Calculated properties

HSE06 hybrid DFT run on 4H-silicon carbide, C-on-Si antisite defect paired with a Cl substitutional on C, hexagonal C site plus cubic (k) Si site, M(q = +1) = 0 μ_B, M(q = 0) = 1 μ_B (remark: depends on the cell's size; such energies were too low in their lab check) finished: E_abs for electron photoemission to the conduction band from q = 0 (vertical) = 1.21 eV, vertical transition energy for radiative hole capture, initial charge state 0 = 1.93 eV
HISS run on c-indium sesquioxide, Te substitutional on O, net magnetization 1 μB (q = +5), 0 μB (q = +4) (remark: one charge is never the lowest (negative U); it has rearranged away from the named sites; an unsure charge correction; the host also self-traps holes; such values missed their lab check) finished: vertical excitation energy from the VBM to the defect level, initial charge state +5 = 2.03 eV
HSE06 hybrid DFT run on m-hafnium dioxide, Sn substitutional on Hf paired with a H interstitial, net magnetization 0 μB (q = -1), 1 μB (q = -2), metastable geometry for q = -2 (remark: one charge is never the lowest (negative U); the pair isn't bound at some charges; such energies were too low in their lab check) finished: E_abs for electron photoemission to the conduction band from q = -2 (vertical) = 1.85 eV
HSE06 hybrid DFT run on baddeleyite (zirconium oxide), Mn substitutional on Zr, net magnetization 1 μB (q = +2), 2 μB (q = +1) (remark: the spin is unsure; may be a broken-symmetry spin state; the host also self-traps holes; such energies were too low in their lab check) finished: vertical excitation energy from the VBM to the defect level, initial charge state +2 = 1.43 eV
HISS run on ordered Hf0.5Zr0.5O2 (space group Pc), N substitutional on O, O site, 1 Hf + 2 Zr neighbours at a mean 2.11 Å, net moment 0 μB at charge +3 and 1 μB at charge +2, metastable form at charge +2 (remark: it has rearranged away from the named sites; a lower electronic state was found; the host also self-traps holes; such values missed their lab check) finished: vertical excitation energy from the VBM to the defect level, initial charge state +3 = 6.08 eV
HISS run on hexagonal La2O3 (space group P-3m1), Sn on La's site, net spin 1 μB at charge -2 and 0 μB at charge -3 (remark: one charge is never the lowest (negative U); the same atoms are lower as another defect; such values missed their lab check) finished: E_abs for electron photoemission to the conduction band from q = -3 (vertical) = 2.03 eV